DFT results

At the HSE06 hybrid DFT level, hexagonal ZnTi₃C in P6₃/mmc shows a lowest optical phonon at the zone centre (negative if imaginary) of 140.8 cm⁻¹.

According to SevenNet-l3i5 (machine-learned potential), rhombohedral In₂Cu₃Zr₂ in R3̄m has a lowest optical phonon at the zone centre (negative if imaginary) of 64.06 cm⁻¹.

According to DFT (PBEsol), monoclinic Al₄N₃P in Cm has a lowest optical phonon at the zone centre (negative if imaginary) of 145.2 cm⁻¹.

At the r2SCAN meta-GGA level, rhombohedral HgCd₃Se₄ in R3m shows a lowest optical phonon at the zone centre (negative if imaginary) of 20.64 cm⁻¹ and a lattice thermal conductivity across the c axis at 300 K of 1.893 W/(m K).